* MgO (rock salt), (001) film at +1% biaxial strain, space group I4/mmm, pseudocubic axes a ≤ b: PBEsol (remark: not checked against measurements) lattice constant a 4.253 Å, lattice constant b 4.253 Å, lattice constant c 4.186 Å, volume per formula unit 18.92 Å³
* boron-doped Ga₀.₇₅Sc₀.₂₅N, rocksalt phase, doping level 2.08% of cation sites, stress-free, one quasi-random Ga35Sc12BN48 cell: r2SCAN (remark: not checked against measurements) lattice constant a 4.303 Å
* polar orthorhombic (Pca21) HfO₂ with Y on 12.5% of the cation sites and F on 6.25% of the anion sites, stress-free, one quasi-random Hf28Y4O60F4 cell: LDA (remark: not checked against measurements) lattice constant a 5.207 Å, lattice constant b 5.021 Å, lattice constant c 5.053 Å
* Ta3Be2 (P4/mbm): r2SCAN lattice constant a 6.496 Å, lattice constant c 3.334 Å; vs expt.: a = 6.5, c = 3.32 Å (U3Si2 type)
* layered hexagonal (held flat) AlN with Zn on 8.33% of the cation sites and Si on 8.33% of the cation sites, clamped to the wurtzite phase's (0001) plane at +3% biaxial strain, one quasi-random Al40Zn4Si4N48 cell: LDA (remark: not checked against measurements) lattice constant a 3.177 Å, lattice constant c 4.264 Å
* La-doped polar orthorhombic ZrO₂ (Pca2₁) with La on 12.5% of cation sites and charge-compensating vacancies on 3.12% of O sites, (111) film at 0% biaxial strain, one quasi-random Zr28La4O62 cell: r2SCAN+rVV10 (remark: not checked against measurements; the polar phase is strongly distorted) lattice constant a 5.271 Å, lattice constant b 5.144 Å, lattice constant c 5.201 Å
* Na-Y co-doped wurtzite ZnO with 8.33% Na and 8.33% Y on the cation sites, stress-free, one quasi-random Zn40Na4Y4O48 cell: r2SCAN (remark: not checked against measurements) lattice constant a 3.321 Å, lattice constant c 5.216 Å
* sphalerite-structure AlN:(Mg,Si) with 8.33 at.% Mg and 8.33 at.% Si relative to all cations, stress-free, one quasi-random Al40Mg4Si4N48 cell: r2SCAN (remark: not checked against measurements) lattice constant a 4.377 Å